Calculated properties

| crystal | space group | case | functional | surface energy [J/m²] |
|---|---|---|---|---|
| Cu2 In3 Mn2 | Pnma, No. 62 | (001) slab | r2SCAN meta-GGA | 0.80 |
| AlB2-type magnesium diboride | - | (11-22) slab | r²SCAN+rVV10 | 2.19 |
| Ge1 Mg6 O8 | Cmmm, No. 65 | (100) slab | r2SCAN meta-GGA | 2.43 |
| B16 Mn1 Re7 | P-6m2, No. 187 | (11-20) slab, no spin | r2SCAN meta-GGA | 3.71 |